Calculated properties

| compound | space group | case | theory | remark | result |
|---|---|---|---|---|---|
| In3Ga2N5 | I-4m2 | - | MACE-MPA-0 (machine-learned potential) | - | C44 78.08 GPa; νH 0.299; theoretical Vickers hardness (Hv, empirical model) 8.580 GPa; longitudinal wave speed cL in a polycrystal 5.533 km/s; transverse acoustic velocity vT in polycrystalline form 2.964 km/s; θD from elastic constants 406.8 K |
| Co1 Cu1 Rh1 Ta1 | F-43m, No. 216 | - | r²SCAN | - | C44 123.8 GPa; νH 0.384 |
| PdPt4Ni3 | I4/mmm | - | PET-OMat-S (machine-learned potential) | - | C44 95.89 GPa; νH 0.340; longitudinal wave speed cL in a polycrystal 4.397 km/s; transverse acoustic velocity vT in polycrystalline form 2.166 km/s; θD from elastic constants 301.3 K |
| Mn4Fe3Ni | I4/mmm | - | GGA-PBEsol | - | C44 156.7 GPa; νH 0.306; longitudinal wave speed cL in a polycrystal 6.273 km/s; transverse acoustic velocity vT in polycrystalline form 3.316 km/s; θD from elastic constants 497.6 K |
| Cu1 K5 O2 Pt1 | P4/mmm, No. 123 | - | MACE-MPA-0 (machine-learned potential) | - | C44 8.11 GPa; νH 0.256; longitudinal wave speed cL in a polycrystal 3.382 km/s; transverse acoustic velocity vT in polycrystalline form 1.936 km/s; θD from elastic constants 205.4 K |
| Mn1 Ni12 Pd3 | P4/mmm, No. 123 | - | PET-OMat-S (machine-learned potential) | - | C44 110.6 GPa; νH 0.308; longitudinal wave speed cL in a polycrystal 5.545 km/s; transverse acoustic velocity vT in polycrystalline form 2.922 km/s; θD from elastic constants 427.0 K |
| V9Re4 | R-3m | - | PET-OMat-S (machine-learned potential) | - | C44 57.99 GPa; νH 0.360; longitudinal wave speed cL in a polycrystal 5.412 km/s; transverse acoustic velocity vT in polycrystalline form 2.531 km/s; θD from elastic constants 353.5 K |
| TiPtSi | P-62m | - | GGA-PBEsol | - | C44 110.6 GPa; νH 0.289; longitudinal wave speed cL in a polycrystal 5.752 km/s; transverse acoustic velocity vT in polycrystalline form 3.134 km/s; θD from elastic constants 425.8 K |
| ordered Cd0.5Zn0.5Se0.75Te0.25 | P3m1, No. 156 | - | GGA-PBEsol | - | C44 15.53 GPa; νH 0.347; longitudinal wave speed cL in a polycrystal 3.691 km/s; transverse acoustic velocity vT in polycrystalline form 1.788 km/s; θD from elastic constants 200.7 K |
| As3 Ir4 Mn1 Nd2 | P-4m2, No. 115 | - | MACE-MPA-0 (machine-learned potential) | - | C44 48.77 GPa; νH 0.356; longitudinal wave speed cL in a polycrystal 4.136 km/s; transverse acoustic velocity vT in polycrystalline form 1.958 km/s; θD from elastic constants 248.9 K |
| Mn7Sn | I4/mmm | - | MACE-MPA-0 (machine-learned potential) | not the ground state | C44 85.53 GPa; νH 0.262; longitudinal wave speed cL in a polycrystal 4.929 km/s; transverse acoustic velocity vT in polycrystalline form 2.798 km/s; θD from elastic constants 399.7 K |
| Zn7Se6Te | R3m | - | MACE-MPA-0 (machine-learned potential) | - | C44 20.91 GPa; νH 0.304; longitudinal wave speed cL in a polycrystal 4.103 km/s; transverse acoustic velocity vT in polycrystalline form 2.175 km/s; θD from elastic constants 249.0 K |
| As1 B4 P3 | R3m, No. 160 | - | PET-OMat-S+D3(BJ) (machine-learned potential) | - | C44 132.1 GPa; νH 0.139; theoretical Vickers hardness (Hv, empirical model) 21.73 GPa; longitudinal wave speed cL in a polycrystal 9.671 km/s; transverse acoustic velocity vT in polycrystalline form 6.262 km/s; θD from elastic constants 894.9 K |
| Co1 Fe3 Si4 | R3, No. 146 | - | r²SCAN | doubtful | C44 127.2 GPa; νH 0.265; longitudinal wave speed cL in a polycrystal 7.708 km/s; transverse acoustic velocity vT in polycrystalline form 4.361 km/s; θD from elastic constants 653.2 K |
| MnZn4Cd2 | I4/mmm | - | MACE-MPA-0 (machine-learned potential) | not the ground state | C44 35.88 GPa; νH 0.310; longitudinal wave speed cL in a polycrystal 3.779 km/s; transverse acoustic velocity vT in polycrystalline form 1.982 km/s; θD from elastic constants 252.3 K |
| AuCN | R3m | - | rev-vdW-DF2 | - | C44 -1.31 GPa |
| Rb2Cd2SbBi | P4mm | - | GGA-PBEsol | - | C44 7.78 GPa; νH 0.276; longitudinal wave speed cL in a polycrystal 2.463 km/s; transverse acoustic velocity vT in polycrystalline form 1.370 km/s; θD from elastic constants 140.0 K |
| Bi2 Cu1 U1 | P4/nmm, No. 129 | - | SevenNet-0 (machine-learned potential) | not the ground state | C44 16.34 GPa; νH 0.401; longitudinal wave speed cL in a polycrystal 2.637 km/s; transverse acoustic velocity vT in polycrystalline form 1.071 km/s; θD from elastic constants 124.8 K |
| Ba1 F1 Sc1 Si1 | P4/nmm, No. 129 | - | SevenNet-0 (machine-learned potential) | - | C44 28.30 GPa; νH 0.311; longitudinal wave speed cL in a polycrystal 4.368 km/s; transverse acoustic velocity vT in polycrystalline form 2.286 km/s; θD from elastic constants 261.5 K |
| Si2 W1 Zr2 | P4/mbm, No. 127 | - | MACE-MPA-0 (machine-learned potential) | - | C44 139.4 GPa; νH 0.259; longitudinal wave speed cL in a polycrystal 6.093 km/s; transverse acoustic velocity vT in polycrystalline form 3.475 km/s; θD from elastic constants 448.4 K |
| Ga1 Ir1 Li1 Nb1 | F-43m, No. 216 | - | GGA-PBEsol | - | C44 131.3 GPa; νH 0.294; longitudinal wave speed cL in a polycrystal 5.364 km/s; transverse acoustic velocity vT in polycrystalline form 2.898 km/s; θD from elastic constants 397.6 K |
| Pt1 Zn8 | I4/mmm, No. 139 | - | PET-OMAD-S (machine-learned potential) | - | C44 28.40 GPa; νH 0.413; longitudinal wave speed cL in a polycrystal 3.723 km/s; transverse acoustic velocity vT in polycrystalline form 1.435 km/s; θD from elastic constants 201.7 K |
| Br2 Fe2 O4 Sr3 | I4/mmm, No. 139 | lattice fixed to that of Sr3Fe2O4Cl2 | PET-OMat-S (machine-learned potential) | - | C44 33.58 GPa; νH 0.269; longitudinal wave speed cL in a polycrystal 5.035 km/s; transverse acoustic velocity vT in polycrystalline form 2.829 km/s; θD from elastic constants 363.3 K |
| URuSn5 | P4/mmm | - | MACE-MPA-0 (machine-learned potential) | - | C44 28.28 GPa; νH 0.338; longitudinal wave speed cL in a polycrystal 3.717 km/s; transverse acoustic velocity vT in polycrystalline form 1.837 km/s; θD from elastic constants 214.8 K |